| compound | symmetry | theory | G [GPa] | modulus of elasticity [GPa] |
|---|---|---|---|---|
| Hf2IrAl3 | P63/mmc | GGA-PBEsol | 93 | 234 |
| YScO2Se | P3m1 | r²SCAN | 68 | 172 |
| TiBeSi | P-6m2 | r²SCAN | 110 | 262 |
| SrBiFeTiO₆ | No. 146 | r²SCAN+U | 66 | 167 |
| U8NbMo2Tc | Pmmm | r²SCAN+rVV10 | 90 | 233 |
| TlH₂PO₄ | No. 2 | r²SCAN+rVV10 | 11 | 30 |
| fergusonite GdNbO₄ | - | r²SCAN | 59 | 156 |
| FeSeS | No. 61 | r²SCAN+rVV10 | 122 | 285 |
| BaCd₂Sb₂ | No. 164 | r²SCAN | 20 | 51 |
| Ge₂SiTe₃ | No. 156 | r²SCAN+rVV10 | 32 | 75 |
| Pd₄Cu₅ | No. 139 | r²SCAN | 48 | 130 |
| Hf₃Ti₂NbN₆ | No. 12 | r²SCAN | 158 | 399 |